Computed values

compound & symmetry & system & method & remark & result \\
\hline
CoIr7Ti4 & C2/m, no. 12 & - & PBEsol & - & distance from iridium to the closest atom in its first coordination shell 2.399 Å; distance from Ir to its farthest first-shell neighbor 3.029 Å \\
IrRu2NbO8 & Imm2, no. 44 & under 10 GPa & r2SCAN & doubtful & distance from iridium to the closest atom in its first coordination shell 1.955 Å \\
Ir3Te5Se & Cm, no. 8 & - & PBE & - & distance from iridium to the closest atom in its first coordination shell 2.565 Å; distance from Ir to its farthest first-shell neighbor 2.743 Å \\
RuIrO4 & Cmmm & -1.6% biaxial strain in the (010) plane & r2SCAN & doubtful & distance from iridium to the closest atom in its first coordination shell 1.972 Å \\
IrTi3Si4 & Pm, no. 6 & - & r2SCAN & - & distance from iridium to the closest atom in its first coordination shell 2.480 Å; distance from Ir to its farthest first-shell neighbor 2.658 Å \\